Simulation summary

interstitial F at the Σ7 (321)[-111] symmetric tilt grain boundary in CsCl-type NiAl, most stable solute configuration, Γ = 1/0.92 atoms/nm²
functional: r2SCAN meta-GGA
shortest F-Al distance from the solute: 1.84 Å
shortest F-Ni distance from the solute: 2.18 Å
Bader charge of the F solute: -1.01 e
Voronoi volume of the F solute: 11.2 Å³

interstitial F at the Σ5 (210)[001] symmetric tilt grain boundary in CsCl-type RuAl, most stable site, one solute atom per 1.19 nm²
functional: r2SCAN meta-GGA
shortest F-Al distance from the solute: 1.98 Å
shortest F-Ru distance from the solute: 2.47 Å
Bader charge of the F solute: -1.03 e
Voronoi volume of the F solute: 10.4 Å³

interstitial F at the metastable form of the coincidence interface of Al3Sc(111) with N-terminated wurtzite AlN(000-1), most stable site, solute coverage 1 atom per 1.16 nm², 4:13 coincidence cell, 13.9° rotation, AlN strained 3.2% and 3.2%
functional: r2SCAN meta-GGA
remark: an idealized interface, with no sites tried inside the AlN; the clean interface may be only metastable
shortest F-Al distance from the solute: 2.09 Å
shortest F-Sc distance from the solute: 2.11 Å
shortest F-N distance from the solute: 2.52 Å
Hirshfeld magnetic moment of the F solute: 0.00 μB
Voronoi volume of the F solute: 13.4 Å³